With PBEsol on HSE06 geometries, we obtain for a V(Ga)-O(As) pair in gallium monoarsenide (GaAs) (charge 0, spin 1, about Cs symmetry, nucleus: As with 4 Ga at 2.45 to 2.49 Å, 6.77 Å from the atom with the most spin, mean of 2 alike) a ⁷⁵As nuclear quadrupole coupling constant of 12.5 MHz and a Voronoi spin population of the atom of 0.022 electrons.